DFT results

clean 2×1-reconstructed Si(001) surface, band of the scissor of BH2 bonded to two Ge (one mode per cell) at the reacting site after the step BH3(g) → BH2* + H* (at the two atoms of one dimer (bare Ge and bare Ge)), 2.4 nm² surface cell by rev-vdW-DF2 (remark: the product may have lower forms) → ω_harm 1049 cm-1
Q³ α-cristobalite SiO₂(101) surface (4.9 SiOH nm⁻²), band of the O-H stretch of OH bonded to Hf (the 3rd highest in wavenumber of 3 such; one mode per cell) at the reacting site before the step Hf-O-H* + HfCl4 → Hf-O-HfCl3* + HCl (earlier: HfCl4 binds at O-H and loses Cl as HCl, then H2O replaces the grafted group's Cl with OH, releasing HCl (three times)), 1.6 nm² surface cell by r2SCAN+rVV10 (remark: such values missed their lab check in r2SCAN+rVV10) → ω_harm 3807 cm-1, ν_anh (Morse estimate) 3623 cm-1, harmonic vibrational frequency upon H-to-D isotopic substitution 2771 cm-1